Computed values

formula & symmetry & system & functional & remark & result \\
\hline
adsorbed NH3 on bare Ta(110) & - & not dissociated, surface concentration 0.81E14 cm-2 & r2SCAN+rVV10 & this method missed its lab check & adsorption energy (negative if bound) -1.24 eV \\
gas-phase dissociative electron attachment e⁻ + TiF4(OMe2) → TiF4⁻ + Me2O & - & - & PBE0-D3(BJ)//ωB97X-D3(BJ) & not checked against measurements & thermochemical threshold energy at 0 K -1.00 eV \\
Ta2N & P-3m1 & randomly placed H atoms on N sites, 6.1 per 100 lattice sites, or 18% of the N sites, atoms at rest, averaged over directions & r2SCAN + Kubo-Greenwood on PBEsol geometries & not checked against measurements & residual resistivity 76.0 μΩ cm; residual resistivity per defect concentration 13 μΩ cm per % of sites \\
a-Al2O3 with a surface OH coverage of 7.2 per nm² & - & acetic acid adsorbed, 1.11 nm² supercell & transition-state theory on rev-vdW-DF2//r2SCAN+rVV10 & not checked against measurements; includes a surface proton's move; one patch of a glass that a learned potential made; the slab has a lower form & Arrhenius activation energy of molecular desorption (250 °C) 1.26 eV; log10 of the rate constant of molecular desorption in s⁻¹ (150 °C) 3.3; log10 of the rate constant of molecular desorption in s⁻¹ (250 °C) 6.2; log10 of the rate constant of molecular desorption in s⁻¹ (350 °C) 8.1; log10 of the rate constant of molecular desorption in s⁻¹ (450 °C) 9.5 \\
the gas-phase dissociative ionization e⁻ + HSCH2CH2SH → CH2SH⁺ + CH2SH + 2 e⁻ & - & parent molecule: 1,2-ethanedithiol & r2SCAN-D4//ωB97X-D3(BJ) & not checked against measurements & thermochemical threshold energy at 0 K 10.63 eV \\
aq. H2O2 oxidation of Si(SiH3)2(OH)-GeH3 (Si-Ge bond, SiGe cluster model) & - & 3 extra explicit H2O, [etchant] = 1 M, multistep oxidation pathway & ωB97M-V/SMD//B3LYP-D4 & this method missed its lab check; ωB97M-V's barriers for Ge and SiGe are far above those from measured etch rates & gas-phase electronic part of the Gibbs energy barrier at 25 °C -21.5 kJ/mol; continuum solvation part of the Gibbs energy barrier at 25 °C 55.4 kJ/mol; zero-point part of the Gibbs energy barrier at 25 °C 2.0 kJ/mol; thermal enthalpy part of the Gibbs energy barrier at 25 °C -1.3 kJ/mol; entropic (-TΔS) part of the Gibbs energy barrier at 25 °C 57.5 kJ/mol \\
Pd(acac)2 adsorbed on α-cristobalite SiO2(101) with 4.9 single silanols per nm² & - & not dissociated, surface concentration 0.61E14 cm-2 & RPBE-D3//r2SCAN+rVV10 & the same calculation in r2SCAN+rVV10 missed its lab check & adsorption energy (negative if bound) -1.38 eV \\
aqueous half-reaction [Cr(OH)2(H2O)4]⁺ + H⁺ + e⁻ ⇌ [Cr(OH)(H2O)4]⁺ + H2O & - & - & LC-ωPBE-D3(BJ)/SMD//B3LYP-D4 with no outer waters & the same calculation in ωB97M-V/SMD missed its lab check; the method's mean absolute error on like measurements is 0.44 V & standard reduction potential vs SHE 0.03 V \\
gaseous W(PF3)3 & - & name: tris(trifluorophosphine)tungsten & ωB97M-V//ωB97X-D3(BJ) & not checked against measurements & vertical ionization energy 8.54 eV; adiabatic ionization energy 7.97 eV; vertical electron affinity 2.00 eV; adiabatic electron affinity 2.20 eV; anion vertical detachment energy 2.36 eV \\
reactant-side complex along the gas-phase reaction path from MoOCl4 + Si(NH2)(OSiH3)3 to MoO(NHSi(OSiH3)3)Cl3 + HCl & - & singlet; second reactant: a molecular model of an amino group on oxide; surface modeled: silicon oxynitride & PW6B95-D3(BJ)//ωB97X-D3(BJ) & not checked against measurements & enthalpy at 298 K relative to the separated reactants -87.8 kJ/mol \\
the aqueous equilibrium [VO2(H2O)4]⁺ + C2H2O4 ⇌ [VO(C2HO4)(OH)(H2O)2]⁺ + 2 H2O & - & ligand, in any protonation state: oxalate & ωB97M-V/SMD//B3LYP-D4 with 12 explicit outer waters plus a DLPNO-CCSD(T) correction found without them & not checked against measurements, and ωB97M-V/SMD's mean absolute error on binding constants is 1.8 log units; a species often fell apart among outer waters & log10 of the equilibrium constant at 25 °C -6.9 \\
NbOCl⁻ + O dissociation channel of electron attachment to an isolated NbO2Cl molecule & - & - & B2GP-PLYP-D3(BJ)//ωB97X-D3(BJ) & not checked against measurements & thermochemical threshold energy at 0 K 5.33 eV \\
low-density non-crystalline InGaZnO4 (mass density 5.53 g/cm³) & - & 9 O atoms (those within 4 Å of the defect) at interstitial H (charge -1; as H on metal; nearest metals Zn at 1.6 Å, Zn at 1.7 Å, Zn at 2.5 Å, Zn at 2.9 Å and Zn at 3.1 Å) & r2SCAN & not checked against measurements; a learned potential made the glass; usually not the lowest form at this charge; includes a lasting rearrangement of the glass; without the cell's charged background, about 0.2 eV higher per unit of positive charge & mean initial-state O 1s binding-energy shift (relative to the same atoms without the defect) -0.14 eV \\
CpH adsorbed on Mo/N-terminated β-Mo2N(001) & - & - & optB88-vdW//rev-vdW-DF2 & the same calculation in rev-vdW-DF2 missed its lab check & adsorption energy (negative if bound) -2.61 eV; formation energy (against CH4(g) and H2(g)) 3.36 eV \\
amorphous In-Ga-Zn oxide (In:Ga:Zn = 1:1:4) & - & O atom (bonded to 4 Zn; 3.42 Å from the defect) at an O vacancy (charge +2; the missing O was bonded to 1 In, 1 Ga and 2 Zn; nearest metals Zn at 1.7 Å, Zn at 2.1 Å, Ga at 2.3 Å, In at 2.7 Å and Zn at 3.1 Å) & r2SCAN & not checked against measurements; a learned potential made the glass; without the cell's charged background, about 0.2 eV higher per unit of positive charge; with the core hole its sign may differ & initial-state O 1s binding-energy shift (relative to its element's mean in the defect-free film) 0.43 eV; initial-state O 1s binding-energy shift (relative to the same atom without the defect) -0.06 eV \\
4H-SiC & P63mc & O on C's site next to O on C's site, 4H polytype, charge +1, spin 1/2, on the hexagonal site of C and the hexagonal site of C, about C1 symmetry, nucleus: Si with 3 C at 1.87 to 1.88 Å, with the most spin & HSE06 & this charge is never the stable one; the isotropic part lacks core polarization & isotropic ²⁹Si hyperfine coupling a -339 MHz; axial ²⁹Si hyperfine coupling b (A∥ = a + 2b) -48.4 MHz \\
the aqueous cleavage of the Si-O bond of Si(OSiH3)2F-OSiH3 (a cluster model of SiO2) by H2PO4⁻ & - & 3 further explicit waters, etchant at 1 mol/L, an alternative to the lowest path found, associative path & ωB97M-V/C-PCM//B3LYP-D4 & this method missed its lab check & Gibbs energy barrier at 25 °C (largest rise from the reactants or any minimum reached first) 53.6 kJ/mol \\
gas-phase formation of SiHI2NHNH2 and H2 from SiH2I2 and N2H4 by protonolysis & - & - & ωB97M-V//ωB97X-D3(BJ) & this method missed its lab check on activation energies & activation enthalpy at 298 K (from separated reactants, singlet path) 126.0 kJ/mol \\
sinoite (N2OSi2) & - & C_Si & r2SCAN & this charge state isn't settled & distance from the C atom to its nearest neighbour, N (charge +1) 1.38 Å; displacement of the C atom from the lattice site (charge +1) 0.68 Å \\
bare (0001)-oriented ruthenium surface & - & N atom (bonded to 2 C and Ta, and to Ru of the surface; one of 3 alike) of intact adsorbed Ta(NMe2)5, surface coverage 0.99 nm⁻² & PBEsol ΔSCF on r2SCAN+rVV10 geometries & its lab check passed, but had no case like this; at best metastable, as a reacted form is lower & core-level N 1s binding energy (from the Fermi level, calibrated to one measured line) 398.53 eV \\
diffusion of the O self-interstitial along the (-111) twin boundary in monoclinic ZrO2 & - & with charge -2 & PBEsol & not checked against measurements; no finite-size charge correction; the two grains differ in potential & migration barrier (along [101]) 1.28 eV; migration barrier (in the plane, perpendicular to [101]) 1.28 eV; migration barrier in the easiest direction minus the bulk's 1.08 eV \\
interstitial H in amorphous In-Zn-O with an In/Zn atomic ratio of 1/3 & - & q = -1, H–Zn = 1.67 and 1.71 Å, nearest O at 2.45 Å from H & r2SCAN & a learned potential made the glass; this method's wavenumbers just missed their lab check & highest harmonic wavenumber of H 1611 cm-1; Bader charge of H -0.45 e \\
gaseous GeMe3F & - & - & PBE0-D3(BJ) & - & Ge-C distance (centre to ligand) 1.936 Å; Ge-F distance (centre to ligand) 1.757 Å; intrinsic atomic orbital charge on the central Ge 1.31 e; Bader charge on the central Ge 1.86 e \\
the gas-phase dissociation GaHFCl → GaHF + Cl & - & - & r2SCAN-D4//ωB97X-D3(BJ) & not checked against measurements & bond dissociation energy at 0 K 4.30 eV \\
N dangling bond (backed by two Si) near the interface of Si3N4 on the polar faces of Al0.25Ga0.75N & - & 2.4 Å into the amorphous Si3N4 from interface 2, the N face, (000-1), of Al0.25Ga0.75N against Si3N4, total charge 0, reaction: N• + H2 → N-H + H & LC-ωPBE + transition-state theory with a kT/h prefactor & one path at one site in one model; the released atom ends up bonded, not free; not checked against measurements & log10 of the zero-point-corrected forward rate per second (at 125 °C) 1.6; log10 of the zero-point-corrected forward rate per second (at 400 °C) 6.5 \\
a-InZnO (In:Zn = 1:2) & - & Zn atom (bonded to 5 O; 2.45 Å from the defect) at interstitial H (charge -1; as a hydroxyl; nearest metals Zn at 2.4 Å, Zn at 2.5 Å, In at 2.6 Å, In at 2.6 Å and In at 2.8 Å) & LAK on r2SCAN geometries & such values missed their lab check; a learned potential made the glass; it may ionize in a larger cell; metals trap two of the electrons, and in HSE06 such forms are almost never as stable as charge +1; includes a lasting rearrangement of the glass & quadrupole coupling C_Q of ⁶⁷Zn -13.4 MHz \\
gaseous HfCp2(OH)⁻ & - & anion of: bis(cyclopentadienyl)(hydroxo)hafnium & ωB97M-V//ωB97X-D3(BJ) & more diffuse functions might bind the anion more; the ion is at best metastable & ground-state spin multiplicity 1 \\
CH3OH* → CH2OH* + H* on the Si-terminated Mo5Si3(110) surface & - & - & optB88-vdW//rev-vdW-DF2 & not checked against measurements & reaction energy (each species adsorbed separately) -0.18 eV \\
freestanding HfO2 membrane with (-111) faces and 3 cation layers, derived from the monoclinic P21/c polymorph & - & 4 O replaced by 2 F apiece on each surface per 44 Å² cell & one-shot HSE06 on r2SCAN+rVV10 orbitals and geometries & not checked against measurements; the k-mesh can miss a band edge & ionisation energy (mean of both faces) 10.84 eV; electron affinity (mean of both faces) 4.37 eV; calculated band gap (counting any surface states) 6.47 eV \\
the gas-phase dissociative ionization e⁻ + CCl2BrI → CCl2I⁺ + Br + 2 e⁻ & - & - & ωB97M-V//ωB97X-D3(BJ) & - & thermochemical threshold energy at 0 K 9.96 eV \\
bare Cu(111) & - & Cl atom (bonded to Mo, and to Cu of the surface; one of 2 alike) of intact adsorbed MoOCl4, coverage 1.14 per nm² & PBEsol ΔSCF on r2SCAN+rVV10 geometries & not checked against measurements; at best metastable, as a reacted form is lower & core-level Cl 2p3/2 binding-energy shift (relative to Cl bonded to Mo in gaseous MoOCl4, after adding the adsorbate-free surface's work function) -2.27 eV \\
P21/c monoclinic phase of Hf0.5Zr0.5O2 with Zn dopants at 6.25% of cation sites and charge-neutralizing O vacancies at 3.12% of sites & - & relaxed lattice parameters and positions (zero stress), one Hf15Zr15Zn2O62 SQS, no configurational averaging & r2SCAN+rVV10 & - & density 7.757 g/cm³; effective polar phonon frequency 345 cm-1 \\